First-principles data

HSE predicts that Rb₃SmF₆ [P2₁/c, #14] (remark: 4f levels left out) has a theoretical min. direct gap of 8.34 eV.